Calculated properties

[CCSD(T)//ωB97X-D3(BJ)] fragmentation of gaseous BCl(OH) into BCl and OH⁻ upon electron capture (remark: not checked against measurements): 0 K thermochemical threshold energy = 2.70 eV
[ωB97M-V//ωB97X-D3(BJ)] gas-phase dissociative electron attachment e⁻ + Sn(OH)(dmamp) → Sn(dmamp) + OH⁻, dmamp: 1-dimethylamino-2-methyl-2-propoxo (remark: not checked against measurements): 0 K thermochemical threshold energy = 2.50 eV
[ωB97M-V//ωB97X-D3(BJ)] reaction Si(O)H(g) + e⁻ → SiO⁻(g) + H(g) (remark: not checked against measurements): 0 K thermochemical threshold energy = 0.82 eV
[r²SCAN-D4//ωB97X-D3(BJ)] gas-phase ion-pair formation e⁻ + Ru(EtCp)Me(CO) → Ru(EtCp)(CO)⁺ + CH3⁻ + e⁻ (remark: not checked against measurements): 0 K thermochemical threshold energy = 8.90 eV
[B2GP-PLYP-D3(BJ)//ωB97X-D3(BJ)] gas-phase dissociative electron attachment e⁻ + Si(nBu)Cl2 → SiCl2⁻ + nBu (remark: not checked against measurements): 0 K thermochemical threshold energy = 0.79 eV
[B2GP-PLYP-D3(BJ)//ωB97X-D3(BJ)] Si(NiPr2)⁺ formation from gas-phase SiH(NiPr2) (e⁻ + SiH(NiPr2) → Si(NiPr2)⁺ + H + 2e⁻) (remark: not checked against measurements): 0 K thermochemical threshold energy = 8.95 eV
[r²SCAN-D4//ωB97X-D3(BJ)] gas-phase dissociative ionization e⁻ + TiCp(OMe)2 → TiCp(OMe) + OCH3⁺ (rearranged) + 2 e⁻ (remark: not checked against measurements): 0 K thermochemical threshold energy = 11.82 eV
[ωB97M-V//ωB97X-D3(BJ)] dissociative electron attachment to gas-phase Rh(PF3)4 producing Rh(PF3)3⁻ and PF3 (remark: not checked against measurements): 0 K thermochemical threshold energy = -1.93 eV
[r²SCAN-D4//ωB97X-D3(BJ)] gas-phase dissociative electron attachment e⁻ + Ge(OH)(OtBu) → Ge(OH)⁻ + OtBu (remark: not checked against measurements): 0 K thermochemical threshold energy = 3.14 eV
[PBE0-D3(BJ)//ωB97X-D3(BJ)] the gas-phase dissociative electron attachment e⁻ + Me2CO → CH3C(O)CH2 + H⁻, parent molecule: acetone (remark: not checked against measurements): 0 K thermochemical threshold energy = 3.35 eV
[B2GP-PLYP-D3(BJ)//ωB97X-D3(BJ)] loss of Cl⁻ from MoCl5 on gas-phase electron attachment to leave neutral MoCl4 (remark: not checked against measurements): 0 K thermochemical threshold energy = -1.49 eV
[r²SCAN-D4//ωB97X-D3(BJ)] the gas-phase ion-pair formation e⁻ + MnCpF → MnF⁺ + Cp⁻ + e⁻ (remark: not checked against measurements): 0 K thermochemical threshold energy = 9.53 eV